low-cristobalite SiO2(101) (single-silanol coverage: 4.9 nm⁻²), band of the Si-O stretch of O bonded to In and Si (one mode per cell) at the reacting site before the step In-O-H* + HfCl4 → In-O-HfCl3* + HCl (earlier: InMe3 binds at O-H and loses Me as CH4, then H2O replaces the grafted group's Me with OH, releasing CH4 (twice)), 1.6 nm² cell by r²SCAN+rVV10 → mean internuclear distance r of the bonds taking part in the stretch 1.593 Å, Cartesian IFC between the bonded atoms in the bond direction 31.5 eV/Å², band composition (share of the assigned motion) 77 %